| Formula | Space group | Functional | Volume per atom [Å³/atom] |
|---|---|---|---|
| PbTiHf<sub>2</sub> | I4/mmm | r2SCAN | 21.2 |
| K3Ba2Bi2H | I-4m2 | r2SCAN | 38.3 |
| Sr<sub>2</sub>TlSbO<sub>6</sub> | R-3 | r2SCAN | 14.0 |
| BiPtTe | P3m1 | r2SCAN+rVV10 | 25.8 |